Calculated properties

With BEEF-vdW, we obtain for orthorhombic Co2Pt6Ni(0 1 0) (space group Fmmm) (slab thickness = 11.2 Å) (remark: doubtful: it includes the strain energy of another functional's geometry) an E_surf of 1.6 J/m2.
Calculations on tetragonal KAg2VO4(1 0 0) (space group I-42m) (slab thickness = 11.6 Å) with PET-MAD-S 1.6+D3(BJ) (machine-learned potential) yield an E_surf of 0.5 J/m2.
Calculations on tetragonal RaMnSbF(1 0 0) (space group P4/nmm) (slab thickness = 4.5 Å) with DFT (r2SCAN) (remark: not the ground state; doubtful: it includes the strain energy of another functional's geometry) yield an E_surf of 0.6 J/m2.
With DFT-PBEsol, we obtain for orthorhombic Cu5In(1 0 0) (space group Cmmm) (slab thickness = 5.7 Å) an E_surf of 1.5 J/m2.